DFT results

1. CaSbAsO6 (space group P312): DFT (PBEsol) (remark: doubtful: two programs disagree under PBEsol) hole effective mass (harmonic mean over directions) 3.428 m_e
2. Ga4AlAs3Sb2 (space group Imm2), at 1 GPa: LAK hole effective mass (harmonic mean over directions) 0.156 m_e
3. Ba2YZrO6 (space group C2/m), at 5 GPa: DFT (PBEsol) mean atomic volume 14.9 A^3/atom
4. V5In (space group Cmmm): PET-MAD-S 1.6 (machine-learned potential) mean atomic volume 14.6 A^3/atom
5. TaFe2Al (space group P4/mmm), on the lattice of VFe2Al: PET-OMat-S (machine-learned potential) (remark: without LO-TO splitting) ω_max(Γ) 434 cm⁻¹
6. Hf3NbSe8 (space group P-6m2): rev-vdW-DF2 near-Fermi-level density of states (DOS, window half-width ≈ 0.4 eV) 0.469 states/eV per atom
7. Co4V2Si3Ge (space group Amm2): HSE06 hybrid DFT near-Fermi-level density of states (DOS, window half-width ≈ 0.2 eV) 0.168 states/eV per atom, spin polarization near the Fermi level -78.32 %, highest spin moment of any atom 2.331 μB
8. calcium fluoride hydride (space group P4/nmm): r2SCAN meta-GGA median ħω of optical transitions 9.635 eV, energy per atom referenced to the F-43m atomic arrangement -7.519 meV atom⁻¹